First-principles data

Crystal; Symmetry; Method; Remark; E_mix (ref. Mg2NiO4 and Mg2NiS4, both Cmmm) [meV per atom]
Mg2NiS3O; Amm2; PBEsol+U; doubtful: it includes the strain energy of another functional's geometry; 95.64
Mg2NiS2O2; Cmmm; r2SCAN meta-GGA; doubtful: the cell and its end members may not have kept one structure; 170.9